Task: estimate the ωB97M-V//ωB97X-D3(BJ) result for the gas-phase dissociative ionization e⁻ + C5Me5 → C10H14⁺ (SMILES C=C1C(C)=C(C)C(C)=C1C) + H + 2 e⁻ (parent molecule: pentamethylcyclopentadienyl radical) (remark: not checked against measurements).
Answer: Eth (thermochemical, 0 K) 9.27 eV

Task: estimate the B2GP-PLYP-D3(BJ)//ωB97X-D3(BJ) result for the gas-phase dissociation InMe(NHMe) → In(NHMe) + CH3 (remark: not checked against measurements).
Answer: bond strength (BDE, 0 K) 0.72 eV

Q: What does rev-vdW-DF2 give for Al(CH3CH(CH2)CH3)Cl2* → AlCl2* + CH3CH(CH2)CH3* over the Al/Sc-terminated Al3Sc (111) surface (remark: this method missed its lab check)?
A: The Ea from the adsorbed reactant is 0.90 eV and the transition-state energy referenced to the vapor-phase reactant is -1.02 eV.

Q: What does harmonic transition-state theory on optB88-vdW//rev-vdW-DF2 give for the F-transfer step from adsorbed PF2O to the Ru(0001) surface, PF2O* → PFO* + F* (remark: the same calculation in rev-vdW-DF2 missed its lab check on barriers)?
A: The log10 of the forward rate constant in s⁻¹ at 200 °C is 4.4, the log10 of the forward rate constant in s⁻¹ at 300 °C is 5.9, the log10 of the forward rate constant in s⁻¹ at 400 °C is 7.0 and the log10 kb (s⁻¹ per site, unit coverages) at 300 °C is 6.9.

Task: estimate the harmonic transition-state theory on optB88-vdW//rev-vdW-DF2 result for the dissociation of adsorbed MoO2Cl2 into adsorbed MoO2Cl and Cl on C2H5-precovered Mo(110) (3.6 C2H5 per nm²) (in-plane cell area 1.12 nm²) (remark: the same calculation in rev-vdW-DF2 missed its lab check on clean surfaces' barriers; it may split as it lands; no saddle, and the path may rise further; may be too fast, as any rise to the separated fragments isn't counted).
Answer: log10 of the forward rate constant in s⁻¹ at 200 °C 11.3, log10 of the forward rate constant in s⁻¹ at 300 °C 11.6 and log10 of the forward rate constant in s⁻¹ at 400 °C 11.8

Task: estimate the r2SCAN+rVV10 result for a short-circuited metal-ferroelectric-metal capacitor with (001)-oriented Pca21 Hf0.5Zr0.5O2 and TiN(110) electrodes (8 cation planes thick, ordered alloy, rock-salt TiN strained to fit the film, abrupt single-domain model, polarization counted from cubic fluorite, planes counted from the interface that the polarization points away from) (remark: not checked against measurements).
Answer: average atoms-in-molecules (AIM) charge per cation in cation layer 7 2.65 e and average atoms-in-molecules (AIM) charge per cation in cation layer 8 2.44 e

Task: estimate the r2SCAN-D4//PBE0-D3(BJ) result for the gas-phase reaction SiH3N(C(CH3)(NCH(CH3)2))(CH(CH3)2) → SiH3N(C(CH3)(NCHCH3))(CH(CH3)2) + CH3 (remark: not checked against measurements).
Answer: enthalpy of reaction at 298 K 273.7 kJ/mol

Q: What does RPBE//r2SCAN+rVV10 give for the reaction Si2H6(g) → Si2H5* + H* (dissociative adsorption; Si2H5 goes to the Si rest atom and H to the Si adatom) at an adatom and the nearest rest atom (bare Si and bare Si) on clean Si(111) 2×2 surface with Si adatoms (A = 1.54 nm² per surface cell) (remark: r2SCAN+rVV10 missed its lab check on barriers; a lower path may exist)?
A: The activation energy from the adsorbed state is 0.73 eV, the ETS − E(separated reactants) is 0.91 eV, the activation energy of the reverse reaction is 2.21 eV and the overall activation energy, largest rise from any state to a later one is 0.91 eV.

Q: What does HSE06-D3(BJ)//r2SCAN+rVV10 give for the etch step HCl(g) → Cl (on 1 Ga) + H (on 1 As) (HCl splitting its H-Cl bond, starting over Ga and As) on bare In0.5Ga0.5As(110) (1.46 nm² cell) (remark: its k-points omit Γ, so the gap may be too wide; the alloy is an ordered stand-in)?
A: The theoretical gap between the highest occupied and lowest unoccupied levels of the thin slab before reaction, including surface states is 1.97 eV, the highest occupied level of the slab relative to the vacuum level before reaction is -5.53 eV, the lowest unoccupied level of the slab relative to the vacuum level before reaction is -3.56 eV and the theoretical electronic gap of the thin slab model with surface-bound products, counting surface states is 1.99 eV.

Task: estimate the B3LYP-D4/C-PCM with no outer waters result for [Fe(OH)4]⁻(aq) (tetrahedral, sextet).
Answer: largest harmonic wavenumber 3805 cm⁻¹

Q: What does r²SCAN give for the complex of an interstitial O atom and a substitutional S_Cu defect in Cu (copper) (Fm-3m, no. 225) (supercell with 108 lattice sites) (remark: not checked against measurements; only an order of magnitude, with no vibrational entropy)?
A: The base-10 logarithm of the mass-action constant for pair formation at 100 °C (dilute solution, concentrations per host atom) is 4.4 and the base-10 logarithm of the mass-action constant for pair formation at 400 °C (dilute solution, concentrations per host atom) is 3.0.

Q: What does HSE06 ΔSCF on r2SCAN+rVV10 geometries give for a surface Ga atom (bonded to 3 As, and to O of the adsorbate; 0.4 Å below the adsorbate-free surface's top heavy atom) beside intact adsorbed acetylacetone (enol) on clean GaAs(110) (adsorbed at an areal density of 0.74/nm²) (remark: its lab check passed, but had no case like this; its calibration, in a metal, may not carry over)?
A: The binding energy Eb of the gallium 2p3/2 level with respect to the vacuum level of the surface without adsorbates (calibrated to one measured line) is 1122.04 eV.

Q: What does rev-vdW-DF2 give for CH3N(C)CH2CH2N adsorbed on the Al/Ni termination of NiAl(110)?
A: The nearest surface Ni distance from adsorbate C is 1.89 Å, the nearest surface Al distance from adsorbate C is 2.08 Å, the nearest surface Al distance from adsorbate N is 1.89 Å, the nearest surface Ni distance from adsorbate N is 2.04 Å, the d_max(C-N) within the adsorbate is 1.46 Å and the r(C–C) within the adsorbate is 1.54 Å.

Q: What does HSE06 give for interstitial N in wurtzite AlN (P63mc) (charge +1, spin 1, about Cs symmetry, nucleus: N with 4 Al at 1.84 to 1.91 Å, 2.78 Å from the atom with the most spin, mean of 6 alike)?
A: The local p-channel spin population (PAW-sphere projection) is 0.020 electrons.

Q: What does ωB97M-V//ωB97X-D3(BJ) give for the gas-phase dissociative ionization e⁻ + GaH(OH)2 → Ga(OH)2⁺ + H + 2 e⁻ (remark: not checked against measurements)?
A: The Eth (thermochemical, 0 K) is 11.14 eV.

Task: estimate the ωB97M-V/SMD//B3LYP-D4 with 12 explicit outer waters result for complex formation in water (C5H7NO4²⁻ + [Al(H2O)6]³⁺ ⇌ [Al(C5H8NO4)(OH)(H2O)4]⁺ + H2O) (ligand, in any protonation state: L-glutamate) (remark: this method missed its lab check; the method's mean absolute error on like measurements is 1.8 log units).
Answer: binding constant expressed as log10 K at 25 °C 9.5 and ΔG°_rxn(25 °C) -54.5 kJ/mol

Task: estimate the r²SCAN result for wurtzite GaN alloyed with Y at 33.3% of the cation sites (0 GPa, Ga32Y16N48 quasirandom supercell, single configuration) (remark: not checked against measurements).
Answer: c-axis longitudinal acoustic velocity with piezoelectric stiffening 6.52 km/s

Q: What does PBEsol on HSE06 geometries give for a Ga–H defect pair (Ga_Si–H_i) in quartz (silicon(IV) oxide) (P3221, no. 154) (charge +1, spin 1/2, about C1 symmetry, nucleus: Si with 4 O at 1.60 to 1.64 Å, 3.86 Å from the atom with the most spin) (remark: HSE06, which gave the structure, may spread the hole too far)?
A: The Voronoi spin population of the atom is -0.001 electrons.

Q: What does PBE0-D3(BJ) give for the gas-phase reaction W(NH2)6 → W(NH2)5 + NH2 (remark: not checked against measurements)?
A: The bond-breaking enthalpy at 298 K is 214.0 kJ/mol and the ΔS(298 K, 1 bar) for the reaction is 201 J/(mol K).

Task: estimate the GGA-PBEsol result for interstitial N (N_i) in intermetallic AuAl (P21/m, no. 11) (lattice parameter β = 92 deg) (remark: not checked against measurements).
Answer: relative formation energy of N (most stable site = 0) under extreme Au-rich conditions, at which a native defect forms at no energy cost 0.57 eV, relative formation energy of N (most stable site = 0) under extreme Al-rich conditions, at which a native defect forms at no energy cost 1.53 eV and relative formation energy of N (most stable site = 0) at chemical potentials midway between the two limits 1.05 eV

Q: What does r2SCAN+rVV10 give for HfO2 in the antipolar Pbca structure with a cation-site Ce doping level of 6.25% (0% biaxial strain relative to the polar phase's (111) plane, lowest-energy orientation for this phase, one Hf30Ce2O64 SQS cell)?
A: The effective coordination number of Ce is 6.8, the mean bond distance of Ce to its bonded neighbours is 2.262 Å, the effective coordination number of Hf is 6.9, the mean bond distance of Hf to its bonded neighbours is 2.138 Å, the effective coordination number of O is 3.4 and the mean bond distance of O to its bonded neighbours is 2.141 Å.

Q: What does r²SCAN give for β-SrSi2 (I41/amd) (r2SCAN structure)?
A: The ballistic conductance per unit area across the (001) plane is 0.225 ×10¹⁵ S/m², the ballistic conductance per unit area across the (100) plane is 0.314 ×10¹⁵ S/m², the ballistic conductance per unit area across the (110) plane is 0.349 ×10¹⁵ S/m², the ballistic conductance per unit area across the (101) plane is 0.309 ×10¹⁵ S/m² and the ballistic conductance per unit area across the (111) plane is 0.345 ×10¹⁵ S/m².

Task: estimate the HSE06-D3(BJ)//r2SCAN+rVV10 result for H2 adsorbed on a-Al2O3 (7.2 OH/nm²) after the reaction O-H* + Mo(NtBu)2(NMe2)2 → O-Mo(NtBu)2(NMe2)* + HNMe2 (A = 2.22 nm² per cell) (remark: not checked against measurements; one patch of a glass that a learned potential made; the precursor's own reaction is doubtful; the slab has a lower form).
Answer: molecular ΔE_ads (negative for binding) -0.10 eV

Q: What does GGA-PBEsol give for Pca2₁ ZrO2 with Gd on 3.12% and Ta on 3.12% of the cation sites (zero stress, single Zr30GdTaO64 SQS cell, homogeneous polarization switching with polar and spacer layers interchanged) (remark: the same calculation in r2SCAN+rVV10 missed its lab check; another path to the same state is lower; real films switch at far lower fields)?
A: The intrinsic switching field from the maximum slope of the energy path, forward is 14.8 MV/cm and the ideal coercive field from the steepest point of the switching energy profile, backward is 14.7 MV/cm.